Simulation summary

Within optB88-vdW//rev-vdW-DF2, Al(CH3)3F adsorbed on the Al-terminated Al3Ta(110) surface (remark: the same calculation in rev-vdW-DF2 missed its lab check) is found to have a formation energy (against Al(s), CH4(g), HF(g) and H2(g)) of -1.22 eV.